First-principles data

Compound	Case	Functional	Remark	Result
aqueous Si(OSiH₃)₂F-OSiH₃ + F⁻ reaction (Si–O cleavage, SiO₂ cluster model)	associative attack at 1 molar etchant, with 3 more water molecules included explicitly	DLPNO-CCSD(T)/CBS//B3LYP-D4 plus ωB97M-V/SMD solvation	this method missed its lab check	ΔG‡ at 25 °C (maximum rise in G from the reactants or any prior minimum) 100.3 kJ/mol; common logarithm of the transition-state theory (TST) rate per bond per second in 1 molar etchant at 25 °C -4.8
aqueous cleavage of the Si-C bond of Si(OH)3-C≡CH (a cluster model of a low-k film, as made or after a plasma) by water	neat H₂O, associative path, 3 added explicit H₂O	PBE0-D3(BJ)/SMD//B3LYP-D4	this method missed its lab check	ΔG‡ at 25 °C (maximum rise in G from the reactants or any prior minimum) 102.4 kJ/mol; decadic logarithm of the Eyring–Polanyi rate per bond in s⁻¹ at 25 °C in neat water -5.2
the aqueous cleavage of the Si-O bond of Si(OSiH3)2F-OSiH3 (a cluster model of SiO2) by HF	3 further explicit waters, etchant at 1 mol/L, associative path	ωB97M-V/C-PCM//B3LYP-D4	this method missed its lab check	ΔG‡ at 25 °C (maximum rise in G from the reactants or any prior minimum) 52.9 kJ/mol; common logarithm of the transition-state theory (TST) rate per bond per second in 1 molar etchant at 25 °C 3.5
water-induced Al–O bond scission in aqueous Al(OH)₂(H₂O)-OAl(OH)₂(H₂O) (a molecular model of Al₂O₃)	hydrolytic cleavage in neat water with 3 additional explicit waters	ωB97M-V/SMD//B3LYP-D4	this method missed its lab check; the metal has fewer neighbors than in many solids, so may react far more easily than its film; the metal may hold too few waters; ωB97M-V's barriers on metals are below measured ones; forms with a further bridge, which can be much lower, were left out	ΔG‡ at 25 °C (maximum rise in G from the reactants or any prior minimum) 36.7 kJ/mol; decadic logarithm of the Eyring–Polanyi rate per bond in s⁻¹ at 25 °C in neat water 6.4